Calculated properties

[PBEsol] ZrNbP2 (space group R3m): compression modulus = 167 GPa
[PET-OMat-S (machine-learned potential)] MoNi (space group P4/mmm): compression modulus = 229 GPa